* Zn(acac) adsorbed on Co(0001), acac: acetylacetonate: rev-vdW-DF2 (remark: some starts fell apart, so it may be short-lived) smallest bond length between Zn of the adsorbate and Co of the surface 2.48 angstrom, smallest bond length between O of the adsorbate and Co of the surface 2.11 angstrom, longest intra-adsorbate C-C bond length 1.51 angstrom, r_max(Zn–O), adsorbate-internal bonds 2.17 angstrom, d_C–O of the adsorbed species 1.29 angstrom
* ZnEt2 adsorbed on bare CoSi2(111), ending in a Si-Co-Si trilayer, coverage 0.91 per nm², reacted: split into ZnC2H5 (on Co and Si) and C2H5 (on Si), 1 Zn-C bond opened: vdW-DF2 shortest Zn_ads–Co_surf bond distance 2.47 angstrom